[PBEsol] tetragonal TaScMg (I4mm, #107), in the MgScZr lattice: elastic constant C44 = 58.02 GPa
[PET-OMat-S (machine-learned potential)] rhombohedral Ga6BP6Sb (R3m, #160): elastic constant C44 = 38.11 GPa, Poisson's ratio (Hill average) = 0.265, Vickers hardness (empirical estimate) = 6.124 GPa, longitudinal speed of sound in a polycrystal = 5.468 km/s, transverse speed of sound in a polycrystal = 3.092 km/s, elastic Debye temperature = 373.5 K
[PET-MAD-S 1.6 (machine-learned potential)] trigonal Ti2Si2MoC5 (P3m1, #156), P3m1 atomic arrangement with 12% mixed pairs: elastic constant C44 = 69.45 GPa, highest zone-centre vibration of the computed cell = 831.3 cm⁻¹, energy relative to the P3m1 order with 25% unlike pairs = -1.785 meV/atom, Poisson's ratio (Hill average) = 0.299, longitudinal speed of sound in a polycrystal = 8.355 km/s, transverse speed of sound in a polycrystal = 4.470 km/s
[SevenNet-l3i5 (machine-learned potential)] hexagonal NiHf6As2 (P-62m, #189): elastic constant C44 = 48.90 GPa, Poisson's ratio (Hill average) = 0.365, longitudinal speed of sound in a polycrystal = 3.716 km/s, transverse speed of sound in a polycrystal = 1.713 km/s, elastic Debye temperature = 215.7 K
[SevenNet-l3i5 (machine-learned potential)] Sn4CGe3 (P3m1): elastic constant C44 = 13.71 GPa, Poisson's ratio (Hill average) = 0.370, Vickers hardness (empirical estimate) = 2.310 GPa, longitudinal speed of sound in a polycrystal = 3.628 km/s, transverse speed of sound in a polycrystal = 1.648 km/s, elastic Debye temperature = 186.8 K
[PET-OMat-S (machine-learned potential)] rhombohedral SnCdNa2Cl6 (R3, #146): elastic constant C44 = 10.89 GPa, Poisson's ratio (Hill average) = 0.345, longitudinal speed of sound in a polycrystal = 3.582 km/s, transverse speed of sound in a polycrystal = 1.744 km/s, elastic Debye temperature = 193.8 K
[PET-OMAD-S+D3(BJ) (machine-learned potential)] trigonal ZrHf3S5Se3 (P3m1, #156): elastic constant C44 = 21.93 GPa, Poisson's ratio (Hill average) = 0.213
[rVV10] trigonal Hf2VTiS8 (P-3m1, #164): elastic constant C44 = 12.02 GPa, largest spin moment on one atom = 1.124 μB, Poisson's ratio (Hill average) = 0.242